Calculated properties

When YHf (space group C2/m) is calculated with PBEsol, the average bond length from Y to its 12 closest atoms is 3.311 angstrom and the average bond length from Hf to its 12 closest atoms is 3.292 angstrom.